crystal  space group  case  functional  remark  result
α-cristobalite SiO2(101) with 4.9 single silanols per nm²  -  etch step (*O)2SiCl2 + HCl(g) + H2O(g) → (*O)SiCl3 + *OH + H2O(g) (HCl breaking the Si-O back bond, with H2O as the proton's relay; once the site has reacted with 1 HCl), 1.63 nm² cell  rev-vdW-DF2//r²SCAN+rVV10  not checked against measurements  energy of the separated products relative to the separated reactants 0.57 eV; ΔEr for the most favorable site identified (isolated reactants → isolated products) -0.03 eV; ΔE_rxn from isolated reactants to adsorbed products (before desorption) 0.00 eV
β-gallium sesquioxide  -  vacancy–S defect pair (v(Ga)–S(O)), 4 O around the Ga site (mean 1.84 Å) and 3 Ga around the O site (mean 1.87 Å), M = 1 μ_B for charge +2, 0 μ_B for charge +1, charge +1 in its metastable form  r2SCAN  it has rearranged away from the named sites; one charge is never the lowest (negative U); the same atoms are lower as another defect; from an extrapolated curve; such barriers missed their lab check, and real ones can be far lower  classical electron trapping barrier from configuration-coordinate potential energy curves, defect charge +2 before capture 0.03 eV; nonradiative electron capture barrier in the Marcus approximation, charge state +2 before capture 0.03 eV
amorphous In-Ga-O with In:Ga = 1:5  -  Ga atom (bonded to 4 O; 3.16 Å from the defect) (the lower in coupling of 2 such) at an O vacancy with two H 4.2 and 7.2 Å away (charge +2; as one H on metal and a hydroxyl; the missing O was bonded to 3 Ga; the metals nearest to the vacant site are Ga at 1.9 Å, Ga at 2.2 Å, Ga at 2.3 Å, Ga at 3.0 Å and Ga at 3.0 Å)  HSE06 on r²SCAN geometries  such values missed their lab check; a learned potential made the glass  ⁷¹Ga QCC (C_Q) -20.8 MHz
association complex formed by TaBr5 and SiH2I2 in the gas phase before they exchange ligands to yield TaBr4I and SiH2BrI  -  S = 0  PBE0-D3(BJ)//ωB97X-D3(BJ)  not checked against measurements  enthalpy at 298 K with respect to the infinitely separated reactants -22.4 kJ/mol
w-aluminium nitride  -  Au at the Al position (Au(Al)), charge -1, spin 1/2, about C3v symmetry, nucleus: Al with 4 N at 1.84 to 1.91 Å, 3.09 Å from the atom with the most spin, mean of 3 alike  PBEsol on HSE06 geometries  the isotropic part lacks core polarization  ²⁷Al Fermi contact coupling A_iso 4.65 MHz; axial part b of the aluminum-27 hyperfine interaction (A∥ = A_iso + 2b) 0.96 MHz
the aqueous cleavage of the Si-Si bond of SiH(SiH3)2-SiH3 (a cluster model of silicon) by water  -  no further explicit waters, etchant at 1 mol/L, direct path with no adduct  B3LYP-D4/C-PCM  this method missed its lab check  free energy difference at 25 °C between the two points that fix the ωB97M-V barrier (upper minus lower) 193.0 kJ/mol
the aqueous cleavage of the Si-O bond of SiH(GeH3)2-OH (a cluster model of SiGe) by OH⁻  -  3 further explicit waters, etchant at 1 mol/L, associative path  ωB97M-V/SMD//B3LYP-D4  this method missed its lab check  Gibbs energy of activation at 25 °C taken as the largest increase from the reactants or any preceding minimum 54.6 kJ/mol; decadic logarithm of the Eyring–Polanyi rate per bond in s⁻¹ at 25 °C with etchant at 1 mol dm⁻³ 3.2; log k2 (Eyring, per bond, k2 in M⁻¹ s⁻¹, 25 °C, infinite dilution) 6.2
bare Pt(111) surface  -  C atom (in C2H6N; bonded to 3 H and N; one of 2 alike) of the adsorbed product of the step Hf(NMe2)4 → Hf(NMe2)3* + NMe2*, adsorbed at a surface density of 0.94 × 10¹⁴ per cm²  r²SCAN ΔSCF on r²SCAN+rVV10 geometries  its lab check passed, but had no case like this; the program warned about the relaxation's electronic state; the product may have lower forms  C 1s core-level binding energy relative to EF (calibrated against one experimental peak) 284.84 eV
near-interface Si dangling bond (three Si–C back bonds) in polar-face 4H-SiC/SiO2 after S addition  -  distance from interface 1 0.8 Å, within 4H-SiC, (0001) Si-face in contact with SiO2  HSE06  one site in one model; shallow levels aren't counted; a lower structure may be missing; the passivant also bonds to other atoms; its rebonding leaves an atom further out short of a bond; its depth differs with its charge  trap charge state in equilibrium with EF at Ev of 4H-SiC 1 e; equilibrium charge state at EF = EC in 4H-SiC -1 e
thermal atomic layer deposition of molybdenum on Mo(321) from Mo(ethylbenzene)2 with N2H4 as the co-reactant  -  doses: 10 Pa for 2 s then 100 Pa for 10 s, with 5 s purges, PhEt: ethylbenzene  a mean-field microkinetic model on optB88-vdW//rev-vdW-DF2 (worse than guessing on published processes)  this model missed its lab check; every site acts as a step edge in the model; the precursor already loosens a ligand as it lands; the model has no sink for the precursor's carbon, so any that stays limits growth; saturation is unsure, as dense layers rebuild the surface; no growth of Mo, with solid MoC favoured; that may be false, as this functional puts deposition too far uphill  net growth per cycle (GPC) of Mo at 200 °C 0.00 atoms/nm²
pristine Ru(0001)  -  band of the antisymmetric N-C stretch of CH3 bonded to N (mixed with the rock of CH3 bonded to N; one mode per cell) at the reacting site after the step SiMe3* → SiMe2* + Me* (earlier: SiMe3(NMe2) dissociates at its bond to NMe2), simulation cell of 1.0 nm²  PBEsol  such values missed their lab check in r2SCAN+rVV10; the product may have lower forms  harm. freq. 1132 1/cm
surface step Ir(CH2CH)(acac)* → Ir(CH2CH)* + acac* on the Ir(100) surface  -  acac: acetylacetonate  RPBE//rev-vdW-DF2  -  reaction barrier measured from the adsorbed reactant 0.72 eV
zinc on the silicon site near the interface of a-SiO2 on a-InGaZnO4  -  a-SiO2 side, 1.1 Å from interface 1, site with 4 O nearest neighbors  HISS  one site in one model; includes a wider rearrangement of the stack; involves a charge at which the stack's own anions bond to each other; not converged with the cell's size; the same calculation in HSE06 missed its lab check  defect level (+1/0) above EV of a-InGaZnO4 0.89 eV; defect level (0/-2) above EV of a-InGaZnO4 1.77 eV
monoclinic zirconium(IV) oxide  P21/c  Mg–C defect pair (Mg(Zr)–C(O)), charge -1, spin 1/2, on the O site with 3 Zr at a mean 2.09 Å, about C1 symmetry, nucleus: Mg with 6 O at 2.03 to 2.43 Å and 1 C at 2.50 Å, part of the defect, 2.5 Å from the atom with the most spin  DD-PBE0 on HSE06 geometries  this charge is never the stable one; the isotropic part lacks core polarization  isotropic HFCC of magnesium-25 0.60 MHz; ²⁵Mg axial hyperfine parameter b (A∥ = a + 2b) -0.13 MHz
clean m-HfO2(001)  -  Cl atom (bonded to B, and to 2 Hf of the surface; one of 2 alike) of intact adsorbed BCl3, adsorbed at a surface density of 0.95 × 10¹⁴ per cm²  r²SCAN on r²SCAN+rVV10 geometries  the surface is metastable, as it has a lower form; at best metastable, as a reacted form is lower; a bond of the surface opens  net Bader charge of the chlorine atom in the ground state -0.67 e; Cl Bader charge (core-hole state, incl. hole charge) 0.01 e; Bader electrons gained by the adsorbate upon core-hole creation (overestimates the charge transfer) 0.22; initial-state ΔBE(Cl 2p3/2) range across like atoms (max − min) 0.24 eV
Ge(111) with one H on each top Ge atom  -  etch step (*Ge)GeCl3 + Cl(g) → *Ge• + GeCl4(g) (Cl• breaking the last Ge-Ge back bond; once the site has reacted with 2 HCl), cell area 1.25 nm²  rev-vdW-DF2//r²SCAN+rVV10  r2SCAN+rVV10 missed its lab check on barriers; a barrierless path may exist; semilocal DFT tends to lower or remove radicals' barriers; without the halogen atom's spin-orbit coupling  saddle-point energy relative to the separated reactants -0.31 eV
cubic Y2O3  Ia-3  F on O's site next to interstitial H, charge -1, spin 1/2, about C1 symmetry, nucleus: Y with 6 O at 2.25 to 2.37 Å, 3.74 Å from the atom with the most spin  HSE06  -  local spin population from Voronoi analysis 0.129 electrons; s contribution to the site's PAW-sphere spin magnetisation 0.005 electrons; p contribution to the site's PAW-sphere spin magnetisation 0.020 electrons; d contribution to the site's PAW-sphere spin magnetisation 0.060 electrons; atomic f spin population ρf (PAW sphere) 0.004 electrons
boundary diffusion of Pd in fcc Rh along the Σ11 (113)[1-10] symmetric tilt boundary  -  -  r2SCAN  this method missed its lab check  relative energy of substitutional Pd, referenced to the most stable Pd state there 0.00 eV; E(Pd_Rh + V_Rh pair) − E(most stable Pd state there) 1.42 eV
interstitial Mg in amorphous TaB2  -  largest interstitial voids as initial sites, relaxed, arithmetic mean over sites  PBEsol on r²SCAN geometries  the same calculation in r2SCAN missed its lab check; a learned potential made the glass; other atoms move most in some hops; some hops don't start from their lowest state; single hops understate the barrier to diffusion  minimum migration energy for one hop 1.88 eV; solution energy at the transition state of the lowest-barrier hop (bulk Mg reference) 3.03 eV
product complex of the gas-phase ligand exchange Rh(Me-amd)(CO)2 + Al(CH3)3 → Rh(CH3)(CO)2 + Al(Me-amd)(CH3)2  -  singlet; Me-amd: N,N'-dimethylacetamidinate  ωB97X-D3(BJ)  -  distance between the Al and N atoms that become bonded in the reaction 1.91 Å; Mayer bond order of the Al–N bond formed in the reaction 0.69
amorphous In-Ga-O with In:Ga = 3:1  -  In atom (bonded to 5 O at 2.09 to 2.22 Å) (the higher in coupling of 2 such), quenched sample no. 6, free of defects  r2SCAN  such values missed their lab check, which had only other elements; a learned potential made the glass  ¹¹⁵In quadrupolar coupling constant C_Q 198 MHz; quadrupolar asymmetry parameter ηQ 0.72
reaction WOCl4* + Si* → WOCl3* + SiCl* on Si-terminated tetragonal WSi2(112) precovered with 12.1 O per nm²  -  A = 1.24 nm²  rev-vdW-DF2  this method missed its lab check on clean surfaces' barriers; the surface itself rearranges; the layer rearranges into a higher form than its reference, and a lower one may exist; an adsorbed state may be short-lived; the barrier may be far too high, as the path may not begin at the reactant's lowest pose; may include a further rebuilding of the surface; a lower path may have been missed  reverse activation energy relative to the separately adsorbed products 4.03 eV
hafnium zirconate  Pc  W–Al defect pair (W(Hf)–Al(Zr)), polar orthorhombic phase, Hf and Zr in alternate (001) planes, charge -3, spin 1, about C1 symmetry, nucleus: Zr with 7 O at 2.04 to 2.29 Å, 3.44 Å from the atom with the most spin  DD-PBE0 on HSE06 geometries  hardly checked against measurements for such a metal; the isotropic part lacks core polarization  ⁹¹Zr anisotropic hyperfine coupling constant b (A∥ = a + 2b) 0.43 MHz
3C-carborundum  -  B at the Si position (B(Si)), spin magnetic moments of 1 and 0 μB in charge states 0 and -1, respectively  DD-r²SCAN  -  ΔQ (0/-1) 1.91 amu^½ Å; peak atomic displacement for the 0/-1 charge-state pair 0.38 Å